First-principles data

baddeleyite-type HfO<sub>2</sub>, fluorine–fluorine complex (F<sub>O</sub>–F<sub>O</sub>), charge -1, spin 1/2, on the O site with 3 Hf at a mean 2.08 Å and the O site with 3 Hf at a mean 2.08 Å, about C1 symmetry, nucleus: F with 2 Hf at 2.16 to 2.17 Å, 1 F at 2.28 Å and 2 O at 2.44 to 2.47 Å, part of the defect, 2.96 Å from the atom with the most spin by DD-PBE0 on HSE06 geometries => isotropic ¹⁹F hyperfine coupling constant 24.0 MHz, anisotropic ¹⁹F hyperfine constant b (A∥ = a + 2b) 5.81 MHz, spin density integrated over the atom's Voronoi cell 0.007 electrons
ZnGaInO<sub>4</sub> [No. 10], fluorine–fluorine complex (F<sub>O</sub>–F<sub>i</sub>), Ga and Zn ordered in rows, charge +1, spin 1/2, on the O site with 2 Ga and 2 Zn at a mean 1.99 Å, about C1 symmetry, nucleus: F with 1 Ga at 1.91 Å and 2 Zn at 1.95 to 2.07 Å, part of the defect, 2.33 Å from the atom with the most spin by HSE06 (remark: in a test radical the isotropic part was over 25% off the all-electron value) => isotropic ¹⁹F hyperfine coupling constant 25.0 MHz, anisotropic ¹⁹F hyperfine constant b (A∥ = a + 2b) 38.0 MHz
zinc-blende SiGe [No. 216], vacancy–fluorine complex (Vac<sub>Ge</sub>–F<sub>i</sub>), an ordered alloy, charge -1, spin 1, about Cs symmetry, nucleus: F with 1 Si at 1.63 Å, part of the defect, 2.84 Å from the atom with the most spin by DD-PBE0 on HSE06 geometries (remark: rough, as it's sensitive to the k-mesh) => isotropic ¹⁹F hyperfine coupling constant -1.16 MHz, anisotropic ¹⁹F hyperfine constant b (A∥ = a + 2b) -4.88 MHz
alpha-quartz SiO<sub>2</sub> [No. 154], carbon–fluorine complex (C<sub>O</sub>–F<sub>i</sub>), charge 0, spin 1/2, about C1 symmetry, nucleus: F with 1 C at 1.36 Å, part of the defect, 1.36 Å from the atom with the most spin by DD-PBE0 on HSE06 geometries => isotropic ¹⁹F hyperfine coupling constant 171 MHz, anisotropic ¹⁹F hyperfine constant b (A∥ = a + 2b) 217 MHz, spin density integrated over the atom's Voronoi cell 0.093 electrons
rutile TiO<sub>2</sub>, fluorine on the oxygen site (F<sub>O</sub>), charge 0, spin 1/2, about Cs symmetry, nucleus: F with 3 Ti at 2.08 to 2.14 Å, part of the defect, 2.08 Å from the atom with the most spin by PBEsol on HSE06 geometries (remark: in a test radical the isotropic part was over 25% off the all-electron value) => isotropic ¹⁹F hyperfine coupling constant -5.18 MHz, anisotropic ¹⁹F hyperfine constant b (A∥ = a + 2b) 8.12 MHz
4H-SiC [P63mc], interstitial F next to interstitial F, 4H polytype, charge -1, spin 1/2, about Cs symmetry, nucleus: F with 1 Si at 1.70 Å, part of the defect, 2.21 Å from the atom with the most spin, mean of 2 alike by DD-PBE0 on HSE06 geometries (remark: this charge is never the stable one) => isotropic ¹⁹F hyperfine coupling constant 308 MHz, anisotropic ¹⁹F hyperfine constant b (A∥ = a + 2b) 73.2 MHz, spin density integrated over the atom's Voronoi cell 0.045 electrons
Si-I, vacancy–fluorine complex (Vac<sub>Si</sub>–F<sub>i</sub>), charge -1, spin 1, about C3v symmetry, nucleus: F with 1 Si at 1.63 Å, part of the defect, 2.82 Å from the atom with the most spin by DD-PBE0 on HSE06 geometries (remark: rough, as it's sensitive to the k-mesh) => isotropic ¹⁹F hyperfine coupling constant 0.05 MHz, anisotropic ¹⁹F hyperfine constant b (A∥ = a + 2b) -6.21 MHz
wurtzite GaN, fluorine–hydrogen complex (F<sub>i</sub>–H<sub>i</sub>), charge +1, spin 1/2, about C1 symmetry, nucleus: F with 2 Ga at 1.88 to 1.91 Å and 1 N at 2.07 Å, part of the defect, 2.07 Å from the atom with the most spin by HSE06 (remark: a lower, rearranged state exists; in a test radical the isotropic part was over 25% off the all-electron value) => isotropic ¹⁹F hyperfine coupling constant 526 MHz, anisotropic ¹⁹F hyperfine constant b (A∥ = a + 2b) 178 MHz